{"formula": "cubic AlOs", "sg": "Pm-3m", "case": "V impurity, chemical potentials bounded by the elemental phases or spontaneous vacancy formation, competing compounds not considered", "xc": "PBEsol on r2SCAN geometries", "remark": "the same calculation in r2SCAN missed its lab check; this route is in doubt", "equilibrium activation energy Q for diffusion via Os vacancies in the Os-rich limit, measured from its lowest-energy site [eV]": 5.26, "equilibrium activation energy Q for diffusion via Al vacancies in the Os-rich limit, measured from its lowest-energy site [eV]": 6.95, "equilibrium activation energy Q for diffusion via Os vacancies in the Al-rich limit, measured from its lowest-energy site [eV]": 3.14, "equilibrium activation energy Q for diffusion via Al vacancies in the Al-rich limit, measured from its lowest-energy site [eV]": 7.66}